InₓGa₁₋ₓAs (x = 0.3125)/In₀.₃₁₂₅Al₀.₆₈₇₅As₀.₁₈₇₅P₀.₈₁₂₅ heterojunction on In₀.₂₅Ga₀.₇₅As(001) | HSE06 + SOC | electron barrier from the first layer into the second: 0.447 eV | hole barrier from the first layer into the second: 0.613 eV | theoretical first layer's gap: 0.809 eV | theoretical second layer's gap: 1.87 eV
orthorhombic Ti₂WB₂ (No. 65) | r²SCAN | shear modulus: 155 GPa | Young's modulus: 381 GPa
single-layer Sb₂Te₃/W(111) | r2SCAN+rVV10 (remark: the sheet didn't stay whole) | unrelaxed work of separation: 4.14 J/m² | spacing: 1.69 Å | work function of the contact: 4.22 eV | change of vacuum level on adding the sheet: 0.384 eV
Cu host with Rh solute at T = 550 K | r²SCAN | free energy of segregation to grain boundaries: -0.129 eV | segregation energy at the deepest site: -0.247 eV | volume added per dissolved atom: 2.98 Å³
CaₓPb₁₋ₓSnO₃ (x = 0.5)/CaSnO₃ heterojunction on TbScO₃(001) | a dielectric-dependent hybrid + SOC (remark: this method failed a lab check: barrier for electrons) | electron barrier from the first layer into the second: -0.0140 eV
tetragonal SrCdPF (No. 129) | r2SCAN+rVV10 | net moment: 0.00 μB/atom
AlₓGa₁₋ₓAs (x = 0.3125)/Ge heterojunction on GaAs₀.₆₂₅P₀.₃₇₅(110) | HSE06 + SOC | hole barrier from the first layer into the second: -0.799 eV | theoretical first layer's gap: 1.72 eV | theoretical second layer's gap: 0.607 eV
hexagonal CuAlO₂(112̄0)/orthorhombic AlGaN₂(100) [wurtzite (11-20)] | r2SCAN+rVV10 with HSE06 band edges | valence offset (film less substrate): 0.816 eV | conduction offset (film less substrate): -0.0698 eV
cubic NaH(100)/tetragonal Sr₄As₂O(001) stack, lattice match 2 | r2SCAN+rVV10 | work of separation: 0.433 J/m² | shortest distance across: 2.49 Å | interface dipole: -0.816 eV
orthorhombic CsO(010)/orthorhombic Bi₂O₂S(110) stack | r2SCAN+rVV10 | work of separation: 0.507 J/m² | shortest distance across: 2.29 Å | interface dipole: -1.13 eV
interface between La(111) and YOF(0001) | r2SCAN+rVV10 with HSE06 band edges | electron barrier: 1.61 eV
cubic Au(111)/trigonal CaO₂H₂(0001) stack | r2SCAN+rVV10 | shortest distance across: 2.35 Å | interface dipole: 0.924 eV